Task: estimate the result of a mean-field microkinetic model on r²SCAN+rVV10//rev-vdW-DF2 (worse than guessing on published processes) for MoSi2 thermal ALD using MoF5 as the first precursor and SiH3CH3 as the second, on the Mo/Si-terminated tetragonal MoSi2(110) substrate (doses: 10 Pa for 2 s then 100 Pa for 10 s, with 5 s purges) (remark: this model missed its lab check; growth from the precursor alone may be false; saturation is unsure, as dense layers rebuild the surface; self-limited growth, with solid C favoured; the amount may depend on the film's assumed reach).
Answer: net Mo growth per cycle (400 °C) 0.19 atoms/nm² and net Si growth per cycle (400 °C) 0.38 atoms/nm²